{"formula": "Ga3AlSiO8", "sg": "#8", "xc": "DFT (LDA)", "remark": "doubtful: it includes the strain energy of another functional's geometry", "formation energy [eV/atom]": -2.66}
{"formula": "Zr2GeC", "sg": "#160", "xc": "MACE-MPA-0 (machine-learned potential)", "formation energy [eV/atom]": -0.79}
{"formula": "V3PtB4", "sg": "Pmmm", "xc": "vdW-DF-cx", "remark": "doubtful: it includes the strain energy of another functional's geometry", "formation energy [eV/atom]": -0.72}
{"formula": "HfZr5Al3N3", "sg": "Cm", "xc": "r2SCAN+rVV10+SOC", "formation energy [eV/atom]": -1.22}
{"formula": "Au4Ge4Bi3Sb", "sg": "#156", "xc": "rev-vdW-DF2", "remark": "doubtful: it includes the strain energy of another functional's geometry", "formation energy [eV/atom]": 0.06}
{"formula": "Mo3ZrN2", "sg": "#38", "xc": "DFT (r2SCAN)", "formation energy [eV/atom]": -0.56}
{"formula": "NaRbSe", "sg": "P4/nmm", "xc": "rMS-RPBEl", "formation energy [eV/atom]": -0.83}
{"formula": "Ba5SrO2S4", "sg": "C2/m", "xc": "DFT (LDA)", "remark": "doubtful: it includes the strain energy of another functional's geometry", "formation energy [eV/atom]": -2.40}